Simulation summary

formula	space group	case	method	result
P42/mnm SnO2(110) on P41212 TeO2(101)	-	-	r²SCAN+rVV10	work of separation 0.786 J/m²; shortest distance across 2.05 Å; interface dipole 0.912 eV
orthorhombic AlGaN2 (010) [wurtzite (10-10)]/trigonal CaMg2N2 (0001) stack	-	-	r²SCAN+rVV10 with HSE06 band edges	valence offset (film less substrate) -1.26 eV; conduction offset (film less substrate) -0.181 eV
P63mc CdS(11-20) on I-42d SiO2(001), fit 2	-	-	r²SCAN+rVV10	work of separation 1.28 J/m²; shortest distance across 2.10 Å; interface dipole -2.30 eV
Fm-3m YH2(111) on F-43m ZnS(111)A, fit 2	-	-	r²SCAN+rVV10	shortest distance across 2.49 Å; interface dipole -2.17 eV
In0.5Ga0.5As0.0625Sb0.9375/In0.8125Al0.1875As heterojunction on a (001) In0.125Al0.875Sb substrate	-	-	HSE06+SOC	electron barrier from the first layer into the second -0.428 eV; hole barrier from the first layer into the second 0.545 eV; calculated first layer's gap 0.239 eV; calculated second layer's gap 0.356 eV
Cr5B6 (chromium boride)	Cmmm	(131) facet	r2SCAN	surface energy 2.51 J/m2
ErTaIr6 intermetallic	P4/mmm	(201) facet	r2SCAN	work function 4.62 eV
hexagonal Sr (0001) on top of tetragonal Nb3Si2 (111)	-	-	r²SCAN+rVV10	work of separation 1.93 J/m²; shortest distance across 2.94 Å; contact potential -2.03 eV